Calculated properties

When the band of the rock of CH3 bonded to Ga (3 modes per cell) at the reacting site after the step O-H* + GaMe3 → O-GaMe2* + CH4 on (101)-oriented alpha-cristobalite SiO2 with 4.9 Q3 Si-OH surface sites per nm² (computational cell 1.6 nm² in area) is calculated with r2SCAN+rVV10 (remark: not checked against measurements; the product may have lower forms), the IR band intensity per simulation cell (electric field along the surface normal) is 55 km/mol.

When the elementary step CH2NH2* → CH2NH* + H* at the Al/Co-terminated (110) surface of CoAl is calculated with rev-vdW-DF2 (remark: not checked against measurements), the reaction energy relative to isolated adsorbed species, without coadsorbate interactions is -0.80 eV.

We ran r2SCAN on a Ga atom (bonded to 4 O; 3.93 Å from the defect) at an O vacancy holding one H (charge -1; as H on metal; the missing O was bonded to 1 Ga and 2 Zn; nearest metals Ga at 1.8 Å, Zn at 2.3 Å, Zn at 2.7 Å, In at 3.1 Å and Ga at 3.8 Å) in underdense amorphous InGaZnO4 of density 4.75 g/cm³ (remark: such values missed their lab check; a learned potential made the glass; metals trap two of the electrons, and in HSE06 such forms are almost never as stable as charge +1) and found that its C_Q (e²qQ/h) of ⁷¹Ga is -8.9 MHz and its electric field gradient asymmetry parameter is 0.85.

We ran LAK on r2SCAN geometries on an In atom (bonded to 4 O; to 5 O without the defect; 2.50 Å from the defect) at an O vacancy (charge 0; the missing O was bonded to 1 In, 1 Ga and 2 Zn; nearest metals Ga at 1.4 Å, Zn at 1.4 Å, In at 2.5 Å, Zn at 2.7 Å and Zn at 3.4 Å) in In-Ga-Zn oxide (amorphous, 1:3:2 metal atomic ratio) (remark: such values missed their lab check, which had only other elements; a learned potential made the glass) and found that its indium-115 quadrupolar coupling C_Q is -220 MHz.

We ran r2SCAN+rVV10 on the etch step *IrF2 + *F → IrF3(g) (the Ir is an adatom, and takes F from the terrace) on Ir(111) with 1.0 F/nm² on the terrace (periodic surface cell, 1.02 nm² in area) (remark: not checked against measurements) and found that its ΔE_rxn before desorption of the products is -0.48 eV.

We ran r2SCAN on an In atom (bonded to 5 O and 1 H; to 6 O without the defect; 2.25 Å from the defect) at an O vacancy holding one H (charge +1; as H on metal; the missing O was bonded to 4 In; nearest metals In at 1.9 Å, In at 2.3 Å, In at 2.3 Å, In at 2.4 Å and In at 3.8 Å) in In-Ga-Zn oxide (amorphous, 5:1:6 metal atomic ratio) (remark: such values missed their lab check, which had only other elements; a learned potential made the glass) and found that its indium-115 quadrupolar coupling C_Q is -351 MHz and its electric field gradient asymmetry parameter is 0.88.

When the elementary step NH3* → NH2* + H* on CH2CHCH2-covered Mo(110) with 2.7 preadsorbed CH2CHCH2 per nm² (slab area 1.12 × 10⁻¹⁴ cm² per cell) is calculated with RPBE//rev-vdW-DF2 (remark: the barrier may be too high, as the path starts above the reactants' lowest state), the transition-state energy relative to the adsorbed reactant is 0.97 eV, the activation energy of the reverse reaction from the separately adsorbed products is 1.79 eV and the change in transition-state energy from the clean surface, with both energies relative to the gas is 0.42 eV.

When tetragonal HfO2 in P42/nmc with La at 12.5% and Ti at 6.25% of the cation sites and O vacancies at 3.12% of the O sites for charge neutrality (fully relaxed, single Hf26La4Ti2O62 SQS) is calculated with r2SCAN+rVV10 (remark: not checked against measurements; the tetragonal cell is distorted, and is tetragonal only on average), the shortest pseudocubic lattice parameter is 5.120 Å, the intermediate pseudocubic lattice constant is 5.147 Å and the longest pseudocubic lattice parameter is 5.176 Å.

We ran HSE06 on Ti interstitial within a freestanding 2H-WSe2 monolayer (remark: the same atoms are lower as another defect; such values missed their lab check) and found that its (1+/0) CTL above the VBM is 0.14 eV, its (1+/0) CTL below the CBM is 1.93 eV, its (+1/0) charge transition level relative to the vacuum level is -5.33 eV, its (0/1-) CTL above the VBM is 1.84 eV, its (0/1-) CTL below the CBM is 0.24 eV and its (0/-1) charge transition level relative to the vacuum level is -3.63 eV.

We ran ωB97M-V//ωB97X-D3(BJ) on the gas-phase dissociative ionization e⁻ + Hf(SMe)4 → Hf(SMe)3 + SMe⁺ + 2 e⁻ (remark: not checked against measurements) and found that its thermochemical reaction threshold ΔE(0 K) is 13.20 eV.

When a free-standing (010) film of 6 cation layers cut from antipolar orthorhombic (Pbca) HfO2 (indexed on a 10.0 × 5.2 × 5.0 Å cell, with 2 H2O taken up on each face per 50 Å² cell) is calculated with r2SCAN+rVV10 (remark: not checked against measurements), the ECN of cation layer 1 from each surface, averaged over the two sides is 6.2, the ECN of cation layer 2 from each surface, averaged over the two sides is 6.8 and the ECN of cation layer 3 from each surface, averaged over the two sides is 6.9.

When the transition state in the aqueous cleavage of the Sc-O bond of Sc(OH)2(H2O)-OSc(OH)2(H2O) (a cluster model of Sc2O3) by water (3 further explicit waters, in pure water, hydrolysis; at this point: Sc-O breaks) is calculated with B3LYP-D4/C-PCM, the Sc–O_LG distance (LG: leaving group) is 2.986 Å and the absolute value of the imaginary frequency is 109 cm^-1.

When 1/2[1-10](111) slip in gallium antimonide (F-43m, no. 216) (cut through the narrowly spaced double layer, i.e. the glide set) is calculated with r2SCAN (remark: not checked against measurements), the γus (normal and lateral relaxation) is 1114 mJ/m² and the position of the unstable stacking fault as a fraction of the slip vector (normal and lateral relaxation) is 0.25.

We ran r2SCAN+rVV10 on a free-standing (100) film of 7 cation layers cut from body-centred tetragonal (P42/mnm) GaN (Miller indices referred to a 5.5 × 5.5 × 3.2 Å cell, clean surface) (remark: not checked against measurements) and found that its surface stress fxx (x along the 3.19 Å cell edge, tensile > 0) is -1.41 N/m, its transverse surface stress (90° to the 3.19 Å cell axis, tensile > 0) is -1.44 N/m and its absolute off-diagonal component of the surface stress tensor, with one axis along the 3.19 Å cell edge is 0.01 N/m.

When Rh(cyclo[CCHCHCHCH])(C2H4)2* on the Rh(211) surface is calculated with r2SCAN+rVV10//rev-vdW-DF2 (remark: the same calculation in rev-vdW-DF2 missed its lab check; the slab's lower magnetic state isn't used), the E_f [reference phases: Rh(s), CH4(g), H2(g)] is 7.14 eV.

When the reaction SiH3* → SiH2* + H* (decomposition of an adsorbed fragment; the group's H moves to a surface Si atom that is three or more bonds from its site, and its Si atom bonds to a surface Si atom that is bonded to its site) at the two atoms of one dimer (Si-SiH3 and Si-H) on otherwise clean 2×1-reconstructed Si(001) with one C atom at the closest like top site that shares no bond with the site (slab model with a 2.36 nm² lateral cell) is calculated with r2SCAN+rVV10 (remark: this method missed its lab check on barriers; a bare dimer is flat rather than buckled in some state; a lower path may exist; a spin crossing wasn't calculated; a structure isn't fully relaxed; its electronic state is in doubt; the product isn't quite the equation's), the reverse barrier from an intermediate is 0.40 eV.

We ran HSE06 on r2SCAN geometries on a Zn atom (bonded to 4 O; 3.66 Å from the defect) at an O vacancy holding two H (charge +2; as one H on metal and a hydroxyl; the missing O was bonded to 1 In and 3 Zn; nearest metals Zn at 1.9 Å, Zn at 1.9 Å, In at 2.4 Å, Zn at 2.5 Å and Zn at 3.0 Å) in non-crystalline In-Zn oxide of metal composition In:Zn = 1:3 (remark: such values missed their lab check; a learned potential made the glass) and found that its QCC C_Q for Zn-67 is 20.4 MHz.

We ran PBEsol on wurtzite-structure Al0.75Sc0.25N with 8.33% of its cation sites occupied by Ga ((0001)-oriented film at +1% biaxial strain, single Al32Sc12Ga4N48 special quasirandom structure, monodomain) (remark: not checked against measurements) and found that its e33 is 2.55 C/m², its e31 is -0.69 C/m², its e15 is -0.22 C/m² and its effective thin-film piezoelectric coefficient e31,f is -2.22 C/m².

When tetragonal (P42/nmc) HfO2 with uncompensated O vacancies on 3.12% of the O sites (epitaxially matched to polar-phase (001) at 0% in-plane biaxial strain, oriented to minimize its own energy, Hf32O62 cell) is calculated with r2SCAN (remark: the same calculation in r2SCAN+rVV10 missed its lab check; the tetragonal cell has distorted in this method), the relative energy with respect to the ferroelectric Pca2_1 film is 66.6 meV per formula unit.

We ran ωB97M-V//ωB97X-D3(BJ) on gaseous Co(SiH3)(CO)⁻ (anion of: carbonyl(silyl)cobalt) (remark: spin-contaminated) and found that its ground state multiplicity M is 2.

When the gas-phase oxidative addition Mo(CO)5 + HCl → MoHCl(CO)5 is calculated with ωB97X-D3(BJ), the ΔS_rxn at 298 K and 1 bar is -131.3 J/(mol K) and the vibrational zero-point term in ΔrH is 4.5 kJ/mol.

When acac adlayer on mixed Ni/Si-terminated NiSi(111) (1.16 nm² cell, acac: acetylacetonate) is calculated with optB88-vdW//rev-vdW-DF2 (remark: not checked against measurements; a wider cell binds a lone adsorbate more strongly), the mean formation energy per adsorbate at 0.9 per nm², referenced to CH4(g), H2O(g) and H2(g) is 3.13 eV.

When gaseous ScCp2(OEt) is calculated with PBE0-D3(BJ), the dipole moment is 0.58 D, the E(HOMO) is -6.12 eV, the computed frontier orbital energy gap is 4.86 eV, the E_ZPE is 625.4 kJ/mol, the S° at T = 298 K is 504 J/(mol K) and the harmonic frequency of the strongest IR band is 1204 cm^-1.

We ran transition-state theory on optB88-vdW//r2SCAN+rVV10 on the reaction [C2H5S]* + HfCp(NMe2)3 → NMe2* + [C2H5S]Hf(C5H5)(NMe2)2 (HfCp(NMe2)3 = (cyclopentadienyl)tris(dimethylamido)hafnium) at a full inhibitor layer of ethanethiol (bound by EtSH → C2H5S* + ½ H2; 6.1 per nm²), less one molecule per cell, on bare Cu(111) surface (cell footprint 1.48 nm², gas pressure set to 10 Pa) (remark: not checked against measurements; from a constrained structure, not a true saddle; with estimated vibrations) and found that its log10[k(250 °C)/s⁻¹] for the adsorbed precursor state reacting is -13.0.

When the band of the O-H stretch of OH bonded to two Al (the lower in wavenumber of 2 such; 4 modes per cell) at the reacting site before the step O-H* + MoOCl4 → O-MoOCl3* + HCl on hydroxylated α-Al2O3(0001) surface with 15.3 bridging OH groups per nm² (computational cell 1.4 nm² in area) is calculated with rev-vdW-DF2 (remark: such values missed their lab check in r2SCAN+rVV10), the intensity-weighted band centre (harmonic) is 3672 cm^-1.

When the aqueous equilibrium [RuF5(H2O)]²⁻ ⇌ [RuF5(OH)]³⁻ + H⁺ is calculated with LC-ωPBE-D3(BJ)/SMD//B3LYP-D4 with no outer waters and a literature proton hydration energy (remark: the same calculation in ωB97M-V/SMD missed its lab check; the method's mean absolute error on like measurements is 4.1 log units), the −log Ka at 25 °C is 16.0.

We ran r2SCAN+rVV10 on layered hexagonal (held flat) Al0.67Sc0.33N with Y on 8.33% of the cation sites (clamped to the wurtzite phase's (0001) plane at +2% biaxial strain, one quasi-random Al28Sc16Y4N48 cell) (remark: not checked against measurements) and found that its total energy relative to the wurtzite-structure film is 117.7 meV per formula unit.

When pyrrole adsorbed on bare anatase TiO2(101) (molecularly adsorbed at 0.86 per nm²) is calculated with rev-vdW-DF2//r2SCAN+rVV10, the adsorption energy (negative if bound) is -0.72 eV.

We ran rev-vdW-DF2 on the reaction CH3O(a) → CH3(a) + O(a) on δ-Ni2Si(100), Ni termination, b < a < c axis convention and found that its stretched C-O bond length in the TS geometry (bond breaking) is 1.86 Å, its modulus of the imaginary harmonic frequency of the transition structure on a rigid slab is 523 cm^-1, its Bader charge on the adsorbate in the transition state (net) is -0.94 e and its zero-point vibrational energy correction to the forward reaction barrier is -0.11 eV.

We ran ωB97M-V//ωB97X-D3(BJ) on the reaction CHF2CF2CHF2(g) → CHF2CF2(g) + CHF2(g) (parent molecule: 1,1,2,2,3,3-hexafluoropropane) (remark: not checked against measurements) and found that its BDE(0 K) is 3.99 eV.

We ran CCSD(T)//ωB97X-D3(BJ) on the reaction TiCl(NH2)(g) → TiCl(g) + NH2(g) (remark: not checked against measurements) and found that its BDE(0 K) is 4.20 eV.

We ran ωB97M-V/SMD//B3LYP-D4 with 12 explicit outer waters on the aqueous equilibrium [Hf(OH)6]²⁻ + C6H8O7 ⇌ [Hf(C6H5O7)(OH)3]²⁻ + 3 H2O (ligand, in any protonation state: citrate) (remark: not checked against measurements, and ωB97M-V/SMD's mean absolute error on binding constants is 1.8 log units; a structure keeps a stray imaginary mode) and found that its log K at 25 °C is 19.0 and its ΔrG⦵(25 °C) is -108.3 kJ/mol.